{"compound": "the aqueous half-reaction [Te(OH)6] + 2 H⁺ + 2 e⁻ ⇌ [TeO(OH)2(H2O)2] + H2O", "method": "r2SCAN-D4/SMD//B3LYP-D4 with 12 explicit outer waters", "remark": "the method's mean absolute error on like measurements is 0.30 V", "standard redox potential (vs. SHE) [V]": 0.82}
{"compound": "the aqueous half-reaction [Ru(C6H5N3)(H2O)5]³⁺ + e⁻ ⇌ [Ru(C6H5N3)(H2O)5]²⁺", "system": "ligand, in any protonation state: benzotriazole", "method": "PBE0-D3(BJ)/SMD//B3LYP-D4 with 12 explicit outer waters", "remark": "the method's mean absolute error on like measurements is 0.19 V; a structure keeps a stray imaginary mode", "standard redox potential (vs. SHE) [V]": 0.49}
{"compound": "the aqueous half-reaction [MoO2Cl(OH)(H2O)2] + H⁺ + e⁻ ⇌ [MoOCl(OH)2(H2O)2]", "method": "LC-ωPBE-D3(BJ)/SMD//B3LYP-D4 with no outer waters", "remark": "the same calculation in ωB97M-V/SMD missed its lab check; the method's mean absolute error on like measurements is 0.44 V", "standard redox potential (vs. SHE) [V]": 0.51}
{"compound": "the aqueous half-reaction [MnO4]⁻ + H⁺ + e⁻ ⇌ [MnO3(OH)]⁻", "method": "ωB97M-V/SMD//B3LYP-D4 with no outer waters", "remark": "this method missed its lab check; the method's mean absolute error on like measurements is 0.49 V", "standard redox potential (vs. SHE) [V]": 1.69}
{"compound": "aqueous half-reaction [VOCl(OH)(H2O)2] + e⁻ ⇌ [VCl(OH)3(H2O)]⁻", "method": "ωB97M-V/SMD//B3LYP-D4 with 12 explicit outer waters", "remark": "the method's mean absolute error on like measurements is 0.19 V", "standard redox potential (vs. SHE) [V]": 0.06}
{"compound": "aqueous half-reaction [VO2(H2O)4]⁺ + e⁻ ⇌ [VO(OH)2(H2O)2] + H2O", "method": "ωB97M-V/C-PCM//B3LYP-D4 with no outer waters and a literature proton hydration energy", "remark": "the same calculation in ωB97M-V/SMD missed its lab check", "standard redox potential (vs. SHE) [V]": 1.20}
{"compound": "aqueous half-reaction [MoOF3(OH)(H2O)] + H⁺ + e⁻ ⇌ [MoOF3(H2O)2]", "method": "ωB97M-V/C-PCM//B3LYP-D4 with no outer waters", "remark": "the same calculation in ωB97M-V/SMD missed its lab check", "standard redox potential (vs. SHE) [V]": 0.79}
{"compound": "aqueous half-reaction [MoF5(H2O)] + e⁻ ⇌ [MoF5(H2O)]⁻", "method": "PBE0-D3(BJ)/SMD//B3LYP-D4 with no outer waters and a literature proton hydration energy", "remark": "the same calculation in ωB97M-V/SMD missed its lab check; the method's mean absolute error on like measurements is 0.38 V", "standard redox potential (vs. SHE) [V]": 0.87}
{"compound": "aqueous half-reaction [Mo(OH)4(H2O)2] + H⁺ + e⁻ ⇌ [Mo(OH)3(H2O)3]", "method": "ωB97M-V/C-PCM//B3LYP-D4 with no outer waters", "remark": "the same calculation in ωB97M-V/SMD missed its lab check", "standard redox potential (vs. SHE) [V]": -0.53}
{"compound": "addition of one electron and one H⁺ to [Ni(OH)2(H2O)4]⁺ to give [Ni(OH)(H2O)5]⁺ in aqueous solution", "method": "r2SCAN-D4/SMD//B3LYP-D4 with 12 explicit outer waters", "remark": "the method's mean absolute error on like measurements is 0.30 V", "standard redox potential (vs. SHE) [V]": 1.69}
{"compound": "the aqueous half-reaction [CrO3Cl2]²⁻ + H2O + 3 H⁺ + 3 e⁻ ⇌ [CrCl2(OH)3(H2O)]²⁻", "method": "r2SCAN-D4/SMD//B3LYP-D4 with no outer waters", "remark": "the same calculation in ωB97M-V/SMD missed its lab check; the method's mean absolute error on like measurements is 0.26 V", "standard redox potential (vs. SHE) [V]": 0.71}
{"compound": "aqueous half-reaction [Ru(HO2)2(H2O)4]²⁺ + e⁻ ⇌ [Ru(HO2)2(H2O)4]⁺", "system": "ligand, in any protonation state: peroxide", "method": "PBE0-D3(BJ)/SMD//B3LYP-D4 with no outer waters and a literature proton hydration energy", "remark": "the same calculation in ωB97M-V/SMD missed its lab check; the method's mean absolute error on like measurements is 0.38 V", "standard redox potential (vs. SHE) [V]": 1.13}
{"compound": "aqueous half-reaction [SeO4]²⁻ + 2 H⁺ + 2 e⁻ ⇌ [SeO3]²⁻ + H2O", "method": "PBE0-D3(BJ)/SMD//B3LYP-D4 with 12 explicit outer waters", "remark": "the method's mean absolute error on like measurements is 0.19 V", "standard redox potential (vs. SHE) [V]": 0.72}
{"compound": "aqueous half-reaction [MnO4]⁻ + e⁻ ⇌ [MnO4]²⁻", "method": "ωB97M-V/SMD//B3LYP-D4 with no outer waters and a literature proton hydration energy", "remark": "this method missed its lab check; the method's mean absolute error on like measurements is 0.49 V", "standard redox potential (vs. SHE) [V]": 1.02}
{"compound": "aqueous half-reaction [Cu(C2H3O2)2(H2O)3] + e⁻ ⇌ [Cu(C2H3O2)2]⁻ + 3 H2O", "system": "ligand, in any protonation state: acetate", "method": "r2SCAN-D4/SMD//B3LYP-D4 with 12 explicit outer waters", "remark": "the method's mean absolute error on like measurements is 0.30 V", "standard redox potential (vs. SHE) [V]": -0.11}
{"compound": "aqueous half-reaction [VF4(H2O)2]⁻ + e⁻ ⇌ [VF4(H2O)2]²⁻", "method": "ωB97M-V/SMD//B3LYP-D4 with no outer waters and a literature proton hydration energy", "remark": "this method missed its lab check; the method's mean absolute error on like measurements is 0.49 V", "standard redox potential (vs. SHE) [V]": -1.80}